First-principles data

[HSE06 (relaxed in HSE06)] hydrogen interstitial defect in amorphous In-Ga-Zn oxide of metal composition In:Ga:Zn = 2:2:1, N = 168 atoms, sample 8 (remark: a learned potential made the glass; the activation energy is too high, to judge by measurements): long-range diffusion barrier relative to the most stable site, q = +1 = 1.05 eV
[r2SCAN] H interstitial in amorphous In-Sn-O (In:Sn = 5:1), N = 155 atoms, sample 1 (remark: a learned potential made the glass; the activation energy is too high, to judge by measurements on In-Ga-Zn oxides): long-range diffusion barrier relative to the most stable site, q = +1 = 1.28 eV
[HISS] interstitial H in amorphous In-Hf-Zn oxide (In:Hf:Zn = 3:1:2), mean over samples (remark: a learned potential made the glass; the activation energy is too high, to judge by measurements on In-Ga-Zn oxides): long-range diffusion barrier relative to the most stable site, q = +1 = 1.37 eV
[HSE06 (relaxed in HSE06)] H interstitial in amorphous InGaZnO4 (cooling rate 270 K/ps), N = 168 atoms, sample 8 (remark: a learned potential made the glass; the activation energy is too high, to judge by measurements): long-range diffusion barrier relative to the most stable site, q = +1 = 1.02 eV
[r2SCAN] hydrogen interstitial defect in amorphous In-Sn-Zn oxide of metal composition In:Sn:Zn = 3:1:2, N = 145 atoms, sample 2 (remark: a learned potential made the glass; the activation energy is too high, to judge by measurements on In-Ga-Zn oxides): long-range diffusion barrier relative to the most stable site, q = +1 = 1.05 eV